{"compound": "C₂H₅O₃Br", "space_group": "P1", "system": "spin-restricted", "method": "r2SCAN+D4", "calculated band gap Eg [eV]": 3.85}
{"compound": "SbNH₃Cl₇", "space_group": "P1", "method": "r2SCAN+D4", "calculated band gap Eg [eV]": 2.48}
{"compound": "CoMn₂F₆", "space_group": "P-1", "method": "r2SCAN+U", "calculated band gap Eg [eV]": 3.15}
{"compound": "Y₃Sc₂Al₅B₂₀", "space_group": "Cmmm", "method": "r2SCAN", "calculated band gap Eg [eV]": 0.00}
{"compound": "RbAuI2", "space_group": "I4/mcm", "method": "HSE06", "calculated band gap Eg [eV]": 4.08}
{"compound": "Pb(AsF₆)F", "space_group": "P-1", "method": "r2SCAN+rVV10", "calculated band gap Eg [eV]": 5.01}
{"compound": "KFeTe₂", "space_group": "C2/m", "method": "HSE06", "calculated band gap Eg [eV]": 1.29}
{"compound": "Cs2EuMg2Te4", "space_group": "Ima2", "method": "PBE", "calculated band gap Eg [eV]": 0.51}
{"compound": "La3LuO4Br4", "space_group": "P4mm", "method": "HSE06", "calculated band gap Eg [eV]": 5.47}
{"compound": "Au₂P₃", "space_group": "C2/m", "method": "r2SCAN+rVV10", "calculated band gap Eg [eV]": 0.00}
{"compound": "La₂CAs", "space_group": "I-42d", "method": "r2SCAN", "calculated band gap Eg [eV]": 0.00}
{"compound": "HgV₂O₆", "space_group": "C2/m", "method": "DD-r2SCANH with spin-orbit coupling", "calculated band gap Eg [eV]": 4.36}
{"compound": "La₃SbTe₃", "space_group": "R3c", "method": "r2SCAN+rVV10", "calculated band gap Eg [eV]": 0.84}
{"compound": "RuCd₂H₆", "space_group": "Fm-3m", "method": "r2SCANh", "calculated band gap Eg [eV]": 3.93}
{"compound": "Mg2BN2Br", "space_group": "C2/m", "method": "HSE06", "calculated band gap Eg [eV]": 3.82}
{"compound": "Sr₂H₃(NH₂)", "space_group": "Imm2", "method": "DD-RSH-CAM with spin-orbit coupling", "calculated band gap Eg [eV]": 6.31}
{"compound": "TeBr", "space_group": "C2/m", "method": "HSE06", "calculated band gap Eg [eV]": 1.35}
{"compound": "LiBiS2", "space_group": "R-3m", "method": "HSE06", "calculated band gap Eg [eV]": 1.99}
{"compound": "AgAlTe₂", "space_group": "P4₁2₁2", "method": "HSE06", "calculated band gap Eg [eV]": 2.04, "measured": "AgAlTe2 (I-42d): band gap 2.27 eV"}
{"compound": "LaAsSe", "space_group": "Pnma", "method": "PBE", "calculated band gap Eg [eV]": 0.00}
{"compound": "RbCu₂Cl₃", "space_group": "Cmcm", "method": "HSE06", "calculated band gap Eg [eV]": 3.55}
{"compound": "LuHfO₃F", "space_group": "P2₁", "method": "HSE06", "calculated band gap Eg [eV]": 5.82}
{"compound": "MnGaSiN₃", "space_group": "Cc", "method": "r2SCAN", "calculated band gap Eg [eV]": 2.06}
{"compound": "Mg₂ZrBr₆", "space_group": "R3m", "method": "HSE06", "calculated band gap Eg [eV]": 1.59}
{"compound": "Li2B2O3F2", "space_group": "Ccc2", "method": "DD-r2SCANH", "calculated band gap Eg [eV]": 11.94}
{"compound": "NaMoOF2", "space_group": "C2/c", "method": "r2SCAN", "calculated band gap Eg [eV]": 1.07}
{"compound": "BaCa(CO₃)₂", "space_group": "R-3c", "method": "r2SCAN", "calculated band gap Eg [eV]": 5.42}
{"compound": "BaInAlSe₄", "space_group": "Ama2", "method": "HSE06", "calculated band gap Eg [eV]": 3.35}
{"compound": "K3TaS4", "space_group": "I-43m", "method": "HSEsol", "calculated band gap Eg [eV]": 3.43}
{"compound": "LiAlSiTe₄", "space_group": "I-4", "method": "r2SCAN+rVV10", "calculated band gap Eg [eV]": 1.56}
{"compound": "NaAlSiC₂", "space_group": "P3m1", "method": "HSE06", "calculated band gap Eg [eV]": 2.51}
{"compound": "NaF", "space_group": "R3m", "method": "HSE06", "calculated band gap Eg [eV]": 8.34, "measured": "NaF (Fm-3m): band gap 11.0 eV"}